Computed values

BaGe5 (space group P6/mmm) / r2SCAN+rVV10 (remark: doubtful: it includes the strain energy of another functional's geometry) / E_form: -0.15 eV/atom
In5As3S3 (space group Pmm2) / AM05 (remark: doubtful: it includes the strain energy of another functional's geometry) / E_form: -0.32 eV/atom
ordered Sr2Zn0.5Cd0.5Ge2OS6 (space group P-4) / DFT (LDA) (remark: doubtful: it includes the strain energy of another functional's geometry) / E_form: -1.36 eV/atom
TiMnLaSi2 (space group I-4m2) / MS-PBEl (remark: doubtful: it includes the strain energy of another functional's geometry) / E_form: -0.57 eV/atom
MnCoN2 (space group I-42d) / PET-OMat-S (machine-learned potential) / E_form: -0.25 eV/atom
ZnMn2Hf2 (space group Immm) / DFT-r2SCAN (remark: doubtful: a missing or small moment may come from starting with too little spin, or none) / E_form: 0.10 eV/atom
VHf3 (space group Cmcm) / PET-OMat-S (machine-learned potential) / E_form: 0.11 eV/atom
GaMg (space group C2/m) / DFT-PBEsol / E_form: -0.13 eV/atom; vs observed: GaMg (I41/a): formation enthalpy = -26 kJ/mol (referred to solid Mg and solid Ga)
NbCsRb2O4 (space group Aem2) / DFT (LDA) (remark: doubtful: it includes the strain energy of another functional's geometry) / E_form: -2.48 eV/atom
AuCuCaGeS4 (space group C2) / DFT-HSE06 (remark: doubtful: it includes the strain energy of another functional's geometry) / E_form: -0.74 eV/atom
ordered Cd0.2Mg0.8Se0.2Te0.8 (space group Imm2) / DFT-HSE06 / E_form: -1.00 eV/atom
Bi2FeTa6 (space group P-62m) / MACE-MPA-0 (machine-learned potential) / E_form: 0.23 eV/atom
SbMnSe5 (space group P21/m) / rVV10 / E_form: -0.18 eV/atom
PbFeGe (space group P4/mbm) / DFT-r2SCAN / E_form: 0.30 eV/atom
ordered Ti0.75Zr0.25C (space group Cmmm) / OFR2 (remark: doubtful: it includes the strain energy of another functional's geometry) / E_form: -0.99 eV/atom
CSe2 (space group Pnma) / PET-OMat-S (machine-learned potential) (remark: doubtful: it includes the strain energy of another functional's geometry) / E_form: 0.66 eV/atom
Pb3CaO4 (space group Cmmm) / DFT-PBEsol / E_form: -1.49 eV/atom
Al2In2NAs3 (space group Pmm2) / DFT-PBEsol / E_form: -0.31 eV/atom
C6H6S4 (space group P21) / DFT (LDA) (remark: doubtful: it includes the strain energy of another functional's geometry) / E_form: 0.09 eV/atom
Ir2TiGe (space group Fm-3m) / vdW-DF2 / E_form: -0.31 eV/atom
Nb2FeLaO7Br (space group P4/mmm) / DFT-PBEsol / E_form: -2.56 eV/atom
ZrTaCSn (space group P3m1) / OFR2 / E_form: -0.65 eV/atom
Ti2HfInN4 (space group P2/m) / DFT-PBEsol / E_form: -1.24 eV/atom
Ta5Te2 (space group I4/mmm) / DFT (LDA) / E_form: -0.16 eV/atom
Ta2SrP2O11 (space group Cm) / DFT-PBEsol / E_form: -2.79 eV/atom
TeAsI (space group P3m1) / r2SCAN+D3(BJ) / E_form: -0.24 eV/atom
Pt3Ta2 (space group Cmcm) / DFT-PBEsol / E_form: -0.67 eV/atom
CdAlGaS2Te2 (space group C2) / PET-OMat-S (machine-learned potential) / E_form: -0.61 eV/atom
CoLi7 (space group Fm-3m) / PET-OMat-S (machine-learned potential) (remark: not the ground state) / E_form: 0.18 eV/atom
NaCuBi2O2S2 (space group P-4m2) / rev-vdW-DF2 / E_form: -0.92 eV/atom
Mo6W5Ru (space group Immm) / DFT-PBEsol / E_form: 0.05 eV/atom
Ag3Zr (space group P4/nmm) / DFT-PBEsol / E_form: -0.03 eV/atom